Computed values

Formula, System, Theory, Remark, Result
O vacancy with added N near the amorphous SiO2/amorphous InGaZnO4 interface (model 2), "depth in a-InGaZnO4 = 1.2 Å, relative to interface 1", HISS, one site in one model; the defect moves or rebonds away from this site; an unsure charge correction; its depth differs with its charge; the same calculation in HSE06 missed its lab check, transition level above valence band of amorphous InGaZnO4 (+4/+1) 2.37 eV; transition level above valence band of amorphous InGaZnO4 (+4/0) 2.39 eV
defect complex of C_O and H near the interface of amorphous Al2O3 on amorphous InGaZnO4, "depth in a-InGaZnO4 = 0.1 Å, relative to interface 2", TASK, one site in one model; one charge is only metastable; the glass itself may hold the carrier; the defect moves or rebonds away from this site; an unsure charge correction; its depth differs with its charge; the same calculation in HSE06 missed its lab check, transition level above valence band of amorphous InGaZnO4 (+3/+2) 2.69 eV